Computed values

Mn2LaGeSi [No. 107], (100) surface plane, t_film = 4.0 Å
functional: HSE
net magnetic moment: 1.61 μB per atom

NaCl-type AmP, (110) surface plane, t_film = 8.0 Å
functional: PBEsol+D4
net magnetic moment: 3.00 μB per atom

IrCaO3 [No. 148], (0001) surface plane, t_film = 19.4 Å
functional: r²SCAN
net magnetic moment: 0.20 μB per atom

IrFe5 [No. 123], (110) surface plane, t_film = 7.9 Å
functional: optB88-vdW
net magnetic moment: 2.36 μB per atom

RuCaBa2O6 [No. 225], (110) surface plane, t_film = 11.7 Å
functional: r²SCAN
remark: not the ground state
net magnetic moment: 0.20 μB per atom

NdRh2P2 [P4/nmm]
functional: r²SCAN
net magnetic moment: 0.65 μB per atom

Al4Co8NbTi3 [No. 221]
functional: GGA-PBEsol
net magnetic moment: 0.30 μB per atom

Ru3Co2Ni2 [Cm], (010) surface, 6.4 Å film
functional: r²SCAN
net magnetic moment: 0.95 μB per atom

Mn5Ta [No. 65]
functional: r²SCAN
remark: doubtful
net magnetic moment: 0.67 μB per atom

A-type Pu2O3
functional: vdW-DF2
net magnetic moment: 2.00 μB per atom

Ni5Ir [No. 8]
functional: r²SCAN
net magnetic moment: 0.71 μB per atom

MnSr2O3Cl [No. 129], (100) surface plane, t_film = 9.6 Å
functional: r2SCAN+rVV10
net magnetic moment: 0.57 μB per atom